First-principles data

With r2SCAN (our DFT code, cutoff ev: 600, free layers: 2, k points: 12, layers: 4), we obtain for O adsorbed on a Re/Rh/Re(0001) sandwich structure strained by -1% a O adsorption energy at 1/4 ML of -3.74 eV and a upright O vibration at 1/4 ML of 533 cm⁻¹.
With the mean of r2SCAN and BEEF-vdW, we obtain for O2 on an O-precovered Rh monolayer on Ru(0001) (1/4 ML O) a O2 dissociation barrier of 0.00 eV, a O2 dissociative adsorption energy of -2.20 eV and a work function before O2 arrives of 5.71 eV.
With a tunnelling model on HSE06 + spin-orbit coupling, we obtain for the Ga_Si defect at film site 13 of Si/a-Ti0.50Si0.50 interface sample 8 (coordination environment: 6 Ti, 1 Si) a log10 of the contact resistivity in Ω cm² of -8.60.
Calculations on a Σ11(113) grain boundary in Ir with O in hole 1 and O in hole 2 with LDA (VASP, on a learned potential's structure, mesh ang: 32) yield a segregation energy per defect of -1.95 eV.
Calculations on Al for Si in plane 3 (site 1, with 4 Si as neighbours) at a contact of amorphous Ti0.50Si0.50 on Si, sample 11 with r2SCAN (VASP, relaxed) yield a segregation energy from the bulk of -0.66 eV, a shift of the electron barrier of 0.250 eV and a volume added by the dopant of 1.25 Å³.
With the mean of r2SCAN and BEEF-vdW, we obtain for the monolayer Al/Ag(111) surface with adsorbed oxygen a O adsorption energy at 1/4 ML of -4.47 eV, a O adsorption energy from 1/4 to 1/2 ML of -4.57 eV, a O adsorption energy from 1/2 to 1 ML of -5.50 eV, a change in work function at 1/4 ML of -0.18 eV, a upright O vibration at 1/4 ML of 333 cm⁻¹ and an energy of swapping the top two layers under oxygen of 2.1 eV/atom.
With PET-MAD (a learned potential, repeats: 2x2x1), we obtain for interfacial antimony migration via the Si⁰-Si²⁺-O route in Si(110)/SiO2 (structural model A, entry 66, d_Si-Si = 2.34 Å, θ_Si-O-Si = 151°) a migration barrier of 1.03 eV.
With r2SCAN meta-GGA, we obtain for As for Si in plane 2 (site 2, with 1 Co and 4 Si as neighbours) at a contact of amorphous Co0.50Si0.50 on Si, sample 1 a volume added by the dopant of 2.44 Å³, an energy left once the dopant is taken out of 6e-05 eV and a volume change left once the dopant is taken out, in size of 0.027 Å³.